Compound	Symmetry	System	Method	Result
CaYIr2Ga	#44	+1.5% shear strain between [001] and [100]	GGA-PBEsol	lowest optical phonon at the zone centre (negative if imaginary) 89.59 cm⁻¹
Pt3Cu2Ge	#65	on the lattice of Ni3Cu2Ge	r²SCAN	lowest optical phonon at the zone centre (negative if imaginary) 109.3 cm⁻¹
rock-salt CaTe	Fm-3m	-1.2% biaxial strain in the (001) plane	GGA-PBEsol	lowest optical phonon at the zone centre (negative if imaginary) 155.8 cm⁻¹; mean lattice thermal conductivity at 300 K 11.99 W/(m K); lattice thermal conductivity across the c axis at 300 K 13.00 W/(m K); lattice thermal conductivity along the c axis at 300 K 9.968 W/(m K); mean lattice thermal conductivity at 300 K with a single isotope of each element 12.57 W/(m K)
TiCu2Al	#225	+2% biaxial strain in the (110) plane, other dimensions held	GGA-PBEsol	lowest optical phonon at the zone centre (negative if imaginary) 123.4 cm⁻¹
Cs2TiF4Cl2	#12	at 3 GPa	BEEF-vdW	lowest optical phonon at the zone centre (negative if imaginary) 46.56 cm⁻¹
Sn2Ge3S2Te3	Cm	+1% uniaxial strain along [100]	HSE06	lowest optical phonon at the zone centre (negative if imaginary) 36.66 cm⁻¹
CdHg4Se3Te2	#44	-	r²SCAN	lowest optical phonon at the zone centre (negative if imaginary) 13.12 cm⁻¹
KLiSe	#187	-	SevenNet-0 (machine-learned potential)	lowest optical phonon at the zone centre (negative if imaginary) 73.03 cm⁻¹
MgY3N	#221	+3% biaxial strain in the (001) plane	GGA-PBEsol	lowest optical phonon at the zone centre (negative if imaginary) 116.7 cm⁻¹
MgAg2SnSSe3	#8	-	PET-OMat-S (machine-learned potential)	lowest optical phonon at the zone centre (negative if imaginary) 32.51 cm⁻¹
CaIn2O4	Fd-3m	-	PET-MAD-S 1.6 (machine-learned potential)	lowest optical phonon at the zone centre (negative if imaginary) 95.51 cm⁻¹; mean lattice thermal conductivity at 300 K 14.12 W/(m K); mean lattice thermal conductivity at 300 K with a single isotope of each element 14.16 W/(m K)
Ga4NP3	#25	-	HSEsol	lowest optical phonon at the zone centre (negative if imaginary) 95.85 cm⁻¹
MgLaNi2P2	#164	-1% biaxial strain in the (11-20) plane	MACE-MPA-0 (machine-learned potential)	lowest optical phonon at the zone centre (negative if imaginary) 95.33 cm⁻¹
aluminium monotelluride (AlTe)	#166	started as R-3m	r2SCAN+D3(BJ)	lowest optical phonon at the zone centre (negative if imaginary) 51.81 cm⁻¹; mean lattice thermal conductivity at 300 K 11.94 W/(m K); lattice thermal conductivity across the c axis at 300 K 17.18 W/(m K); mean lattice thermal conductivity at 300 K with a single isotope of each element 12.88 W/(m K)
Ag2Pd3Sn2	R3m	-	GGA-PBEsol	lowest optical phonon at the zone centre (negative if imaginary) 54.34 cm⁻¹; resistivity from phonons at 300 K (in the basal plane) 8.485 μΩ cm; resistivity from phonons at 300 K (along c) 22.11 μΩ cm; electron-phonon coupling constant λ 0.248; electrons' mean free path at 300 K 14.09 nm
Sr2Zn4InGaGe2	#38	-	HSE06	lowest optical phonon at the zone centre (negative if imaginary) 63.01 cm⁻¹
CdSn2Se2Te	#156	+3% biaxial strain in the (0001) plane	GGA-PBEsol	lowest optical phonon at the zone centre (negative if imaginary) 32.84 cm⁻¹
MgSc2O	#166	-	HSE06	lowest optical phonon at the zone centre (negative if imaginary) 136.2 cm⁻¹
In7P2As2Sb3	R3m	-	GGA-PBEsol	lowest optical phonon at the zone centre (negative if imaginary) 21.58 cm⁻¹
cadmium(II) selenide (CdSe)	#136	+2.4% shear strain between [110] and [001]	HSE12	lowest optical phonon at the zone centre (negative if imaginary) 17.42 cm⁻¹
Ba2OTe	#129	on the lattice of Sr2OTe	r²SCAN	lowest optical phonon at the zone centre (negative if imaginary) 35.28 cm⁻¹
ZrV2C2	#166	-	GGA-PBEsol	lowest optical phonon at the zone centre (negative if imaginary) 146.5 cm⁻¹
NbMoN	#129	-	GGA-PBEsol	lowest optical phonon at the zone centre (negative if imaginary) 142.4 cm⁻¹
Ba2Cu3AgO4	C2/m	+2% uniaxial strain along [010], other dimensions held	r²SCAN	lowest optical phonon at the zone centre (negative if imaginary) 30.95 cm⁻¹; mean electronic relative permittivity 5.439; long-wavelength refractive index (mean over directions) 2.332
LaAgSeTe	R-3m	-	GGA-PBEsol	lowest optical phonon at the zone centre (negative if imaginary) 15.68 cm⁻¹
NaRa2O6Br	#225	-	N12-SX	lowest optical phonon at the zone centre (negative if imaginary) 91.44 cm⁻¹
ZnV2N4	Fd-3m	-	r²SCAN	lowest optical phonon at the zone centre (negative if imaginary) -401.8 cm⁻¹
NbPt2Al	#123	-	GGA-PBEsol	lowest optical phonon at the zone centre (negative if imaginary) 86.42 cm⁻¹; resistivity from phonons at 300 K (in the basal plane) 19.08 μΩ cm; resistivity from phonons at 300 K (along c) 26.88 μΩ cm; electron-phonon coupling constant λ 0.719; electrons' mean free path at 300 K 6.666 nm
TiNb2	#65	-	r²SCAN	lowest optical phonon at the zone centre (negative if imaginary) 93.77 cm⁻¹
KSnH	#40	-3% biaxial strain in the (001) plane, other dimensions held	PET-OMAD-S (machine-learned potential)	lowest optical phonon at the zone centre (negative if imaginary) 53.25 cm⁻¹
Ti2Sn	P63/mmc	+3% biaxial strain in the (0001) plane	r²SCAN	lowest optical phonon at the zone centre (negative if imaginary) 90.91 cm⁻¹
In2PSb	#160	-	LDA	lowest optical phonon at the zone centre (negative if imaginary) 29.08 cm⁻¹